Computed values

crystal & case & method & formation energy of a neutral vacancy of the highest-electronegativity element, including the random phase approximation correction [eV] \\
\hline
tetragonal barium tungstate & point defect $\mathrm{Vac_{O}}^{0}$ & r2SCAN+U with the RPA's correction & 5.37 \\